a-InGaZnO₄, O atom (bonded to 3 In; 2.92 Å from the defect) at interstitial H (charge +1; as a hydroxyl; nearest metals Ga at 2.5 Å, In at 2.7 Å, In at 2.8 Å, Ga at 3.1 Å and In at 3.1 Å)
functional: HSE06 on r2SCAN geometries
remark: such values missed their lab check; a learned potential made the glass
quadrupole coupling C_Q of ¹⁷O: 5.66 MHz